{"formula": "rhombohedral YCaPTe", "sg": "R3m", "xc": "AM05+U", "remark": "doubtful: the gap is so narrow that the bands may be inverted", "mh* (harmonic average over directions) [m_e]": 0.243}
{"formula": "cubic AlLaF6", "sg": "Fm-3m", "case": "+2% uniaxial strain along [110]", "xc": "PBEsol", "remark": "doubtful", "mh* (harmonic average over directions) [m_e]": 5.514}
{"formula": "rhombohedral USrMg2O6", "sg": "R-3", "xc": "PBEsol", "remark": "doubtful", "mh* (harmonic average over directions) [m_e]": 3.038}
{"formula": "C7H3IN4", "sg": "P21", "case": "at 1.5 GPa", "xc": "rVV10", "remark": "doubtful", "mh* (harmonic average over directions) [m_e]": 1.205}
{"formula": "monoclinic C7H4BrNS", "sg": "P21", "xc": "rVV10", "remark": "doubtful", "mh* (harmonic average over directions) [m_e]": 3.571}
{"formula": "monoclinic Ga2IBr", "sg": "C2/m", "xc": "vdW-DF-C09", "mh* (harmonic average over directions) [m_e]": 0.130}
{"formula": "monoclinic AsOF", "sg": "P21", "xc": "rVV10", "mh* (harmonic average over directions) [m_e]": 1.817}
{"formula": "ScBr2I", "sg": "C2/m", "case": "+2.4% biaxial strain in the (001) plane", "xc": "r2SCAN", "mh* (harmonic average over directions) [m_e]": 0.884}
{"formula": "tetragonal InAu2AsSe4", "sg": "I-4", "case": "on the lattice of Au2GaAsSe4", "xc": "r2SCAN", "remark": "doubtful", "mh* (harmonic average over directions) [m_e]": 1.480}
{"formula": "vacancy-ordered double perovskite PtRb2Cl6", "xc": "LDA", "mh* (harmonic average over directions) [m_e]": 2.644}
{"formula": "tetragonal MnBeO2", "sg": "I-42d", "xc": "TM", "remark": "not the ground state; doubtful", "mh* (harmonic average over directions) [m_e]": 2.659}
{"formula": "orthorhombic ZnBa2O3", "sg": "Immm", "case": "+2% uniaxial strain along [100], other dimensions held", "xc": "r2SCAN", "remark": "doubtful", "mh* (harmonic average over directions) [m_e]": 1.640}
{"formula": "tetragonal Sc4InN5", "sg": "I4/m", "case": "-1.5% biaxial strain in the (001) plane", "xc": "r2SCAN", "mh* (harmonic average over directions) [m_e]": 0.464, "elastic strain energy [meV/atom]": 7.559, "mean in-plane normal stress in the tension-positive convention [GPa]": -6.822}
{"formula": "trigonal Ta2LiNaS4", "sg": "P-3m1", "xc": "r2SCAN+D3(BJ)", "mh* (harmonic average over directions) [m_e]": 0.565}
{"formula": "triclinic NO2", "sg": "P-1", "case": "at 3 GPa", "xc": "LDA", "mh* (harmonic average over directions) [m_e]": 1.122}
{"formula": "monoclinic C6H4N2O", "sg": "P21/c", "case": "at 1 GPa", "xc": "r2SCAN+D3(BJ)", "remark": "doubtful", "mh* (harmonic average over directions) [m_e]": 3.892}